First-principles data

DFT (r2SCAN) gives Ba2 Co1 Se6 Sr1 in Fm-3m a D<sub>calc</sub> of 5.205 g/cc, a mean nearest-neighbour distance of 2.666 angstrom, a unit cell dimension a of 10.45 angstrom and a mean distance between the cobalt site and the 6 closest atoms of 2.336 angstrom.